DFT results

r²SCAN+rVV10 predicts that the etch step (*O)Si(OH)3 + H2O(g) + H2O(g) → *OH + H2O(g) + Si(OH)4(g) (H2O breaking the last Si-O back bond, with a second H2O as the proton's relay; once the site has reacted with 2 H2O) on hydroxylated low-cristobalite SiO2(101) with 4.9 non-geminal silanols per nm² (simulation cell with a 1.63 nm² cross-section parallel to the surface) (remark: the saddle covers only a later part of the step) has an interatomic Si-O distance in the activated complex (bond made by the reaction) of 1.72 angstrom, a O-H distance at the transition state (a bond that the reaction forms, shorter of two) of 1.00 Å, a O-H distance at the transition state (a bond that the reaction forms, longer of two) of 1.21 Å, an O-H interatomic distance at the saddle point, shorter of two bonds the reaction breaks of 1.25 angstrom, an O-H interatomic distance at the saddle point, longer of two bonds the reaction breaks of 1.65 angstrom and a silicon-oxygen distance in the transition-state geometry, for the bond that breaks of 1.84 angstrom.
r²SCAN+rVV10 predicts that the etch step (*Si)2(*SiH)SiH + H2O(g) + H2O(g) → (*Si)2SiH(OH) + *SiH2 + H2O(g) (H2O breaking the Si-Si dimer bond, with a second H2O as the proton's relay) on Si(100)(2×1)-H, one H atop each dimer atom (simulation cell with a 1.18 nm² cross-section parallel to the surface) has an interatomic Si-O distance in the activated complex (bond made by the reaction) of 1.80 angstrom, an interatomic O-H distance in the activated complex (bond made by the reaction) of 1.34 angstrom, an interatomic Si-H distance in the activated complex (bond made by the reaction) of 2.33 angstrom, an O-H interatomic distance at the saddle point, shorter of two bonds the reaction breaks of 0.99 angstrom, an O-H interatomic distance at the saddle point, longer of two bonds the reaction breaks of 1.10 angstrom and a Si–Si distance at the saddle point, bond broken by the reaction of 3.52 angstrom.